Simulation summary

At the RPBE//rev-vdW-DF2 level, AlHCl2(a) → AlCl2(a) + H(a) on the Al-terminated (110) face of Al3Ta (remark: this method puts whole depositions too far uphill) shows a reaction energy (each species adsorbed separately) of 0.65 eV.
According to RPBE//rev-vdW-DF2, the surface reaction SiCl4_ads → SiCl3_ads + Cl_ads on NiSi(010) terminated by both Ni and Si atoms (axis convention b < a < c) (remark: not checked against measurements) has a reaction energy (each species adsorbed separately) of -0.81 eV.
According to r2SCAN+rVV10//rev-vdW-DF2, the reaction CH3NC(CH3)NCH* → CH3NC(CH3)NC* + H* on Ni(111) (remark: not checked against measurements) has a reaction energy (each species adsorbed separately) of -0.22 eV.
At the r2SCAN+rVV10//rev-vdW-DF2 level, the reaction between adsorbed Al(CH3CH(CH2)CH3)2 and adsorbed TiBr4 yielding Al(CH3CH(CH2)CH3)2Br and TiBr3 adsorbates on aluminum-terminated Al3Ti(110) (remark: this method puts whole depositions too far uphill; may include the slab's own magnetism; the program warned about an electronic state) shows a reaction energy (each species adsorbed separately) of 0.14 eV.
At the r2SCAN+rVV10//rev-vdW-DF2 level, the reaction Al(CH3)3Cl* + Cu* → Al(CH3)2Cl* + Cu(CH3)* on Cu(111) (remark: this method puts whole depositions too far uphill) shows a reaction energy (each species adsorbed separately) of -0.55 eV.
According to rev-vdW-DF2//r2SCAN+rVV10, the reaction N-H* + MoCl5 → N-MoCl4* + HCl at a full inhibitor layer of butylamine (bound by BuNH2 → C4H11N*; 1.7 per nm²) on a-Si3N4 surface bearing 4.3 NH2 groups and 4.3 NH groups per nm² (1.16 nm² of surface per supercell) (remark: not checked against measurements; its edge-sharing tetrahedra may be unusually reactive; one patch of a glass that a learned potential made; the slab has a lower form) has a reaction energy (from the separated reactants to the adsorbed products) of -1.69 eV.
According to RPBE//rev-vdW-DF2, the reaction CH2CH* → C2H2* + H* on Si-terminated CoSi2(111) (remark: not checked against measurements) has a reaction energy (each species adsorbed separately) of -0.03 eV.
At the rev-vdW-DF2 level, the dissociation of adsorbed RuO2 into adsorbed RuO and O on I-precovered Ru(0001) (5.9 I atoms per nm²) (slab area 1.02 × 10⁻¹⁴ cm² per cell) (remark: this method puts whole depositions too far uphill) shows a reaction energy (each species adsorbed separately) of -0.54 eV.
According to optB88-vdW//rev-vdW-DF2, the reaction Al(C2H5)(Cp)* → Al(Cp)* + C2H5* on Al/Rh-terminated RhAl(110) (remark: this method puts whole depositions too far uphill) has a reaction energy (each species adsorbed separately) of 0.13 eV.
At the rev-vdW-DF2 level, Al(CH3CH(CH2)CH3)3Cl → Al(CH3CH(CH2)CH3)3 + Cl (all species adsorbed, RuAl(100), Al termination) (remark: this method puts whole depositions too far uphill) shows a reaction energy (each species adsorbed separately) of 0.05 eV.
At the rev-vdW-DF2 level, the reaction TiI4* + SiCl3* → TiI3* + SiCl3I* on Si-terminated TiSi(210) (axes b < c < a) (remark: this method puts whole depositions too far uphill) shows a reaction energy (each species adsorbed separately) of 1.59 eV.
At the RPBE//r2SCAN+rVV10 level, the reaction O-H* + (O)2SiCl2* → (O)3SiCl* + HCl (later ligand exchange; following O-H* + SiCl4 → O-SiCl3* + HCl and then O-H* + O-SiCl3* → (O)2SiCl2* + HCl; the grafted Si is bonded to two O of the surface) on amorphous SiO2 with 4.1 OH per nm² (1.45 nm² cell) (remark: not checked against measurements; may be largely strain; one patch of a glass that a learned potential made) shows a reaction energy (to the separated products) of 0.97 eV, a reaction energy (to the adsorbed products, before desorption) of 1.03 eV and a desorption energy of the gaseous product of -0.06 eV.
At the RPBE//r2SCAN+rVV10 level, the reaction Si(nPr)(OMe)3 → Si(nPr)(OMe)2* + OMe* (Si(nPr)(OMe)3 = trimethoxy(propyl)silane) on Mo(110) (clean surface) (1.12 nm² of surface per supercell) (remark: not checked against measurements) shows a reaction energy (from the separated reactants to the adsorbed products, with the surface annealed) of -0.57 eV.
At the r2SCAN+rVV10//rev-vdW-DF2 level, the reaction SiH4* + Cl* → SiH3* + HCl* on W(110) (remark: not checked against measurements) shows a reaction energy (each species adsorbed separately) of 2.23 eV.
According to rev-vdW-DF2, IrH(PF3)2(a) → IrH(PF3)(a) + PF3(a), IrAl(110), Al/Ir termination (remark: this method puts whole depositions too far uphill) has a reaction energy (each species adsorbed separately) of -0.42 eV.
According to rev-vdW-DF2, the reaction SiBr2N(CH3)2* → SiBrN(CH3)2* + Br* on Si-terminated NbSi2(10-12) (remark: not checked against measurements) has a reaction energy (each species adsorbed separately) of -0.55 eV.
According to rev-vdW-DF2, the reaction CH* → C* + H* on Al/Sc-terminated Al3Sc(111) precovered with 13.8 Al per nm² (slab area 1.16 × 10⁻¹⁴ cm² per cell) (remark: not checked against measurements) has a reaction energy (each species adsorbed separately) of 0.72 eV.
According to rev-vdW-DF2//r2SCAN+rVV10, the reaction H* + H* → H2(g) (recombinative desorption) at two neighbouring top atoms (N-H and N-H) on H-precovered AlN(000-1) (H-covered to 0.75 monolayer, 1.00 nm² periodic surface cell) (remark: not checked against measurements; the path was followed in a higher electronic state) has a reaction energy (to the adsorbed products, before desorption) of 4.67 eV and a desorption energy of the gaseous product of 0.05 eV.
According to RPBE//rev-vdW-DF2, the splitting of Mo(CO)3* into Mo(CO)2* and CO* on the Mo3Si(110) surface with silicon as the outermost layer (remark: this method puts whole depositions too far uphill) has a reaction energy (each species adsorbed separately) of 0.24 eV.
At the optB88-vdW//rev-vdW-DF2 level, Al(C2H5)I2_ad → Al(C2H5)I_ad + I_ad on Al-terminated γ-TiAl (110) (remark: this method puts whole depositions too far uphill) shows a reaction energy (each species adsorbed separately) of -0.01 eV.
At the RPBE//r2SCAN+rVV10 level, the reaction SnCl4(g) → SnCl3* + Cl* (dissociative adsorption) at the two atoms of one dimer (bare Si and bare Si) on otherwise H-saturated Si(001)(2×1) (slab model with a 2.36 nm² lateral cell) (remark: not checked against measurements) shows a reaction energy (from the separated reactants to the product) of -2.22 eV.
At the optB88-vdW//rev-vdW-DF2 level, the dissociation of adsorbed NH2N into adsorbed NHN and H on Ir(211) (remark: not checked against measurements) shows a reaction energy (each species adsorbed separately) of -0.34 eV.
According to rev-vdW-DF2, RhF(ads) → Rh(ads) + F(ads) on N-covered Rh(111) (6.0 N atoms/nm²) (slab area 1.01 × 10⁻¹⁴ cm² per cell) (remark: this method puts whole depositions too far uphill; the layer has a lower arrangement that the search missed) has a reaction energy (each species adsorbed separately) of 0.39 eV.
At the HSE06-D3(BJ)//r2SCAN+rVV10 level, the reaction O-H* + AlEt3 → O-AlEt2* + C2H6 (first ligand exchange) on hydroxylated monoclinic HfO2(-111) with 2.3×10¹⁴ cm⁻² terminal and 2.3×10¹⁴ cm⁻² bridging OH groups (slab model with a 1.31 nm² lateral cell) (remark: not checked against measurements; other bonds change too) shows a reaction energy (from the separated reactants to the separated products) of -3.27 eV and a reaction energy (from the separated reactants to the adsorbed products, before desorption) of -2.66 eV.